With HSE06 hybrid DFT, we obtain for Zn-on-Al substitutional defect near the amorphous Al2O3/amorphous InGa3Zn2O8 heterointerface (at a depth of 1.3 Å in amorphous Al2O3 from interface 2, 4-fold coordinated by O) (remark: one site in one model; the glass itself may hold the carrier; involves a charge at which the stack's own anions bond to each other; a charge may be bound only by the small cell; this method missed its lab check) a thermodynamic charge-state transition energy (+1/0) measured from the valence band top of amorphous InGa3Zn2O8 of 0.88 eV, a CTL (+1/0) depth below the a-InGa3Zn2O8 CBM of 1.98 eV, a thermodynamic charge-state transition energy (+1/0) measured from the valence band top of amorphous Al2O3 of 0.53 eV and a CTL (+1/0) depth below the a-Al2O3 CBM of 4.91 eV.
With TASK, we obtain for an O vacancy with 2 N in place of 2 O beside it near the interface of amorphous HfO2 on amorphous InGa3Zn2O8 (within non-crystalline InGa3Zn2O8, 0.7 Å from interface no. 1) (remark: one site in one model; a metastable level in HSE06; the glass itself may hold the carrier; involves a charge at which two N have bonded as N2 or its anion; the defect moves or rebonds away from this site; a nearby site is lower; a lower state of another sort isn't counted; includes a wider rearrangement of the stack; the same calculation in HSE06 missed its lab check) a thermodynamic charge-state transition energy (+6/+5) measured from the valence band top of amorphous InGa3Zn2O8 of 2.46 eV.